Computed values

formula; symmetry; system; method; remark; vertical emission energy for radiative capture of an electron by the defect in charge state +2 [eV]; vertical photoionization energy for electron emission from charge state +1 [eV]
monoclinic HfO2; P21/c; Sn on Hf's site next to a vacancy of O, on the O site with 3 Hf neighbours at a mean 2.08 Å, net spin 0 μB at charge +2 and 1 μB at charge +1, in a metastable form at charge +1; HISS; "one charge is never the lowest (negative U); such values missed their lab check"; 0.85; 4.26